Computed values

Within hybrid DFT (HSE06), a neutral Ca interstitial in CaMgCu (space group Pbcm) (24-atom cell, from the pure elements) (remark: doubtful: it includes the strain energy of another functional's geometry) is found to have a formation energy of 2.93 eV.
the Fe$_4$Co$_3$ (0 0 1) surface (space group I4/mmm) (d$_{slab}$ = 9.8 Å) was studied in optPBE-vdW, where its calculated bandgap energy equals 0.00 eV.
Within r2SCAN+D3(BJ), V2O5 (space group P21/c) is found to have an average interlayer spacing of 3.724 angstrom.
The (100) surface of FrTl2Cl3 (space group I4/mmm) (9.4 Å film) was studied in PET-MAD-S 1.6 (machine-learned potential), where its specific surface energy equals 0.14 J m-2.